First-principles data

Within DFT (r2SCAN), a (111)-oriented C15 Ni2Sc surface (top layer a half layer of Sc, then 3 Ni) is found to have a work function of 3.11 eV.

a (01-12)-oriented rhombohedral intermetallic Y2Mg17 surface (R-3m) (top layer a half layer of Mg, then 3 Mg and 3 Mg) was studied in DFT (r2SCAN), where its work function equals 3.61 eV.

a (110)-oriented tetragonal intermetallic Pt3Ga surface (I4/mcm) (top layer Pt, then 2 Pt) was studied in DFT (r2SCAN), where its work function equals 5.44 eV.

The (011) surface of Y4Ni3Al (Pmm2) (ending in Ni over Al) was studied in DFT (r2SCAN), where its work function equals 3.68 eV.